Calculated properties

compound; case; method; remark; result
C-site vacancy in the interface region of SiO2 on a 4H-SiC(11-20) substrate; site coordinated to 4 Si in the 4H-SiC layer, at a distance of 2.3 Å from interface 1; DFT-HSE06; "one site in one model; involves a charge that breaks a bond of the interface's own; this method missed its lab check"; "defect level (-1/-2) above E_V of 4H-SiC 3.09 eV; energy of the 4H-SiC CBM above the -1/-2 transition level 0.04 eV; -1/-2 trap level above the valence band edge of amorphous SiO2 5.49 eV; (-1/-2) charge transition level below the CBM of amorphous SiO2 1.98 eV"
interstitial O defect in the near-interface region of an Al2O3/4H-SiC(0001) stack; interface 2 of Al2O3 on C-face 4H-SiC (000-1), 5.0 Å into the 4H-SiC, coordinated by 1 C and 2 Si in charge state +2 and by 3 Si in charge state -2; DFT-r2SCAN; "one site in one model; one charge is only metastable; the same calculation in HSE06 missed its lab check"; "defect level (+2/+1) above E_V of 4H-SiC -0.52 eV; defect level (+1/0) above E_V of 4H-SiC -0.21 eV"